Simulation summary

Sr₆ScGa(BO₃)₆(101̄0) surface in R3̄ by r²SCAN -> E_surf 1.1 J m-2
TaGa in P4/mmm by r²SCAN -> mass per unit volume 12.78 g/cm³, decomposition energy (negative if stable) 169 meV/atom, cohesion energy 5.55 eV per atom, Fermi-level density of states 0.40 per eV per atom